Simulation summary

formula  symmetry  theory  magnetic moment per atom [Bohr magnetons per atom]
Ni3InGa2  P6/mmm  r²SCAN  0.00
AgMg2ScS4  Cmmm  r2SCAN+rVV10  0.00
Fe2Cr3O12  P21/c  r2SCAN+U  0.00
SrGaSn  P63/mmc  r²SCAN  0.00